## Dy5Pd2Bi (space group I4/mcm), hydrogen at an interstitial site
DFT-r2SCAN results
remark: 4f moments left out
binding energy of an extra hydrogen atom to the host lattice: 1.09 eV
ΔV on adding one H atom: 0.8 Å3
difference in total cell magnetic moment (with minus without one interstitial H atom): 0.00 Bohr magnetons

## PrRu3B2 (space group P6/mmm), hydrogen at an interstitial site
DFT-r2SCAN results
remark: 4f moments left out
binding energy of an extra hydrogen atom to the host lattice: 0.05 eV
ΔV on adding one H atom: 3.1 Å3
difference in total cell magnetic moment (with minus without one interstitial H atom): 0.00 Bohr magnetons

## C49 ZrSi2, hydrogen at an interstitial site
DFT-r2SCAN results
binding energy of an extra hydrogen atom to the host lattice: -0.98 eV
ΔV on adding one H atom: 3.1 Å3
difference in total cell magnetic moment (with minus without one interstitial H atom): 0.00 Bohr magnetons

## TmPdAl (space group Pnma), hydrogen at an interstitial site
DFT-r2SCAN results
remark: 4f moments left out
binding energy of an extra hydrogen atom to the host lattice: 0.13 eV
ΔV on adding one H atom: 2.6 Å3
difference in total cell magnetic moment (with minus without one interstitial H atom): 0.00 Bohr magnetons

## Sc2MgZrAs4 (space group I4/mmm), hydrogen at an interstitial site
DFT-r2SCAN results
binding energy of an extra hydrogen atom to the host lattice: -1.13 eV
ΔV on adding one H atom: 2.4 Å3
difference in total cell magnetic moment (with minus without one interstitial H atom): 0.00 Bohr magnetons

## Ca5Pd2Bi (space group I4/mcm), hydrogen at an interstitial site
DFT-r2SCAN results
binding energy of an extra hydrogen atom to the host lattice: 0.97 eV
ΔV on adding one H atom: -5.1 Å3
difference in total cell magnetic moment (with minus without one interstitial H atom): 0.00 Bohr magnetons

## CaPd6Sb (space group Fm-3m), hydrogen at an interstitial site
DFT-r2SCAN results
binding energy of an extra hydrogen atom to the host lattice: 0.26 eV
ΔV on adding one H atom: 2.4 Å3
difference in total cell magnetic moment (with minus without one interstitial H atom): 0.00 Bohr magnetons

## Pd3B (space group Pnma), hydrogen at an interstitial site
DFT-r2SCAN results
binding energy of an extra hydrogen atom to the host lattice: -0.20 eV
ΔV on adding one H atom: 2.3 Å3
difference in total cell magnetic moment (with minus without one interstitial H atom): 0.00 Bohr magnetons

## CsCl-type LuPd (space group Pm-3m), interstitial H
DFT-r2SCAN results
binding energy of an extra hydrogen atom to the host lattice: 0.18 eV
ΔV on adding one H atom: 2.4 Å3
difference in total cell magnetic moment (with minus without one interstitial H atom): 0.00 Bohr magnetons

## Re4Al3Si5 (space group Pmm2), interstitial H
DFT-r2SCAN results
binding energy of an extra hydrogen atom to the host lattice: -2.00 eV
ΔV on adding one H atom: 4.1 Å3
difference in total cell magnetic moment (with minus without one interstitial H atom): 0.00 Bohr magnetons

## ScCo4B4 (space group I4_1/acd), hydrogen at an interstitial site
DFT-r2SCAN results
binding energy of an extra hydrogen atom to the host lattice: -0.72 eV
ΔV on adding one H atom: -0.4 Å3
difference in total cell magnetic moment (with minus without one interstitial H atom): -2.17 Bohr magnetons

## ZrIr3B4 (space group P6_3/m), hydrogen at an interstitial site
DFT-PBEsol results
binding energy of an extra hydrogen atom to the host lattice: -1.36 eV
ΔV on adding one H atom: 3.4 Å3
difference in total cell magnetic moment (with minus without one interstitial H atom): 0.00 Bohr magnetons

## BaPd3 (space group R-3m), hydrogen at an interstitial site
DFT-r2SCAN results
binding energy of an extra hydrogen atom to the host lattice: 0.52 eV
ΔV on adding one H atom: 5.3 Å3
difference in total cell magnetic moment (with minus without one interstitial H atom): -0.55 Bohr magnetons

## CaPr2Pt2 (space group R-3), interstitial H
DFT-r2SCAN results
remark: 4f moments left out
binding energy of an extra hydrogen atom to the host lattice: 0.83 eV
ΔV on adding one H atom: -3.4 Å3
difference in total cell magnetic moment (with minus without one interstitial H atom): 0.00 Bohr magnetons

## CaPd5 (space group P6/mmm), hydrogen at an interstitial site
DFT-r2SCAN results
binding energy of an extra hydrogen atom to the host lattice: 0.44 eV
ΔV on adding one H atom: -8.1 Å3
difference in total cell magnetic moment (with minus without one interstitial H atom): 0.00 Bohr magnetons

## YRh2B2C (space group I4/mmm), interstitial H
DFT-r2SCAN results
binding energy of an extra hydrogen atom to the host lattice: -0.42 eV
ΔV on adding one H atom: 2.3 Å3
difference in total cell magnetic moment (with minus without one interstitial H atom): 0.00 Bohr magnetons

## La3Ni4 (space group Immm), hydrogen at an interstitial site
DFT-r2SCAN results
binding energy of an extra hydrogen atom to the host lattice: 0.58 eV
ΔV on adding one H atom: 7.7 Å3
difference in total cell magnetic moment (with minus without one interstitial H atom): 0.00 Bohr magnetons

## Pr2ThAl4 (space group Immm), hydrogen at an interstitial site
DFT-r2SCAN results
remark: 4f moments left out
binding energy of an extra hydrogen atom to the host lattice: 0.93 eV
ΔV on adding one H atom: -0.1 Å3
difference in total cell magnetic moment (with minus without one interstitial H atom): -0.96 Bohr magnetons

## LaAcAl2O6 (space group Fm-3m), hydrogen at an interstitial site
DFT-r2SCAN results
binding energy of an extra hydrogen atom to the host lattice: -3.64 eV
ΔV on adding one H atom: 5.0 Å3
difference in total cell magnetic moment (with minus without one interstitial H atom): 0.96 Bohr magnetons

## cubic Laves phase PrMg2, hydrogen at an interstitial site
DFT-r2SCAN results
remark: 4f moments left out
binding energy of an extra hydrogen atom to the host lattice: 0.48 eV
ΔV on adding one H atom: 3.4 Å3
difference in total cell magnetic moment (with minus without one interstitial H atom): 0.00 Bohr magnetons

## FeAl2Te4 (space group I-4), interstitial H
DFT-r2SCAN results
binding energy of an extra hydrogen atom to the host lattice: -0.66 eV
ΔV on adding one H atom: -1.8 Å3
difference in total cell magnetic moment (with minus without one interstitial H atom): 1 Bohr magnetons

## LaYNi4 (space group P4/nmm), hydrogen at an interstitial site
DFT-r2SCAN results
binding energy of an extra hydrogen atom to the host lattice: 0.86 eV
ΔV on adding one H atom: 7.2 Å3
difference in total cell magnetic moment (with minus without one interstitial H atom): 0.00 Bohr magnetons

## HoMoSiB2 (space group P2_1/m), hydrogen at an interstitial site
DFT-r2SCAN results
remark: 4f moments left out
binding energy of an extra hydrogen atom to the host lattice: -0.21 eV
ΔV on adding one H atom: 0.6 Å3
difference in total cell magnetic moment (with minus without one interstitial H atom): 0.00 Bohr magnetons

## LiAlO2 (space group Fd-3m), hydrogen at an interstitial site
DFT-r2SCAN results
binding energy of an extra hydrogen atom to the host lattice: -3.77 eV
ΔV on adding one H atom: 5.5 Å3
difference in total cell magnetic moment (with minus without one interstitial H atom): 1 Bohr magnetons

## LaNiSb (space group P6_3/mmc), hydrogen at an interstitial site
DFT-r2SCAN results
binding energy of an extra hydrogen atom to the host lattice: 0.61 eV
ΔV on adding one H atom: 3.6 Å3
difference in total cell magnetic moment (with minus without one interstitial H atom): 0.00 Bohr magnetons

## SrErAl4 (space group P6/mmm), hydrogen at an interstitial site
DFT-r2SCAN results
remark: 4f moments left out
binding energy of an extra hydrogen atom to the host lattice: 0.58 eV
ΔV on adding one H atom: -1.2 Å3
difference in total cell magnetic moment (with minus without one interstitial H atom): 0.00 Bohr magnetons

## SmLu2Pd2 (space group Cmmm), hydrogen at an interstitial site
DFT-r2SCAN results
remark: 4f moments left out
binding energy of an extra hydrogen atom to the host lattice: 0.83 eV
ΔV on adding one H atom: 0.8 Å3
difference in total cell magnetic moment (with minus without one interstitial H atom): 0.00 Bohr magnetons

## Sr4Al5 (space group P-3m1), hydrogen at an interstitial site
DFT-r2SCAN results
binding energy of an extra hydrogen atom to the host lattice: 0.47 eV
ΔV on adding one H atom: -4.0 Å3
difference in total cell magnetic moment (with minus without one interstitial H atom): 0.00 Bohr magnetons

## NdRhSi3 (space group I4mm), hydrogen at an interstitial site
DFT-r2SCAN results
remark: 4f moments left out
binding energy of an extra hydrogen atom to the host lattice: -0.60 eV
ΔV on adding one H atom: 4.4 Å3
difference in total cell magnetic moment (with minus without one interstitial H atom): 0.00 Bohr magnetons

## Gd3Pt4 (space group R-3), interstitial H
DFT-r2SCAN results
binding energy of an extra hydrogen atom to the host lattice: 0.03 eV
ΔV on adding one H atom: 3.7 Å3
difference in total cell magnetic moment (with minus without one interstitial H atom): 0.28 Bohr magnetons

## YScNi (space group Pnma), hydrogen at an interstitial site
DFT-r2SCAN results
binding energy of an extra hydrogen atom to the host lattice: 0.90 eV
ΔV on adding one H atom: 2.2 Å3
difference in total cell magnetic moment (with minus without one interstitial H atom): 0.00 Bohr magnetons

## Rh3Ga2Ge5 (space group Fmm2), hydrogen at an interstitial site
DFT-r2SCAN results
binding energy of an extra hydrogen atom to the host lattice: -0.84 eV
ΔV on adding one H atom: 3.6 Å3
difference in total cell magnetic moment (with minus without one interstitial H atom): 0.00 Bohr magnetons